First-principles data

| Compound | Space group | Case | Functional | Calculated energy gap [eV] | lab value |
|---|---|---|---|---|---|
| rhombohedral Bi1 Li1 O3 | R-3c | - | HSE03 | 1.44 | Bi1 Li1 O3 (Pccn): band gap = 1.63 eV |
| Te1 Zn1 | - | uniaxial strain ∥ [110]: +3% | DFT (PBEsol) | 0.86 | unstrained Te1 Zn1 (F-43m): band gap = 2.28 eV (298 K) |
| hexagonal Cd5 Sr2 Zn5 | P-6m2 | - | PW91 | 0.00 | - |
| monoclinic Mo1 S5 Se3 Ta3 | Cm | - | DFT (PBE) | 0.00 | - |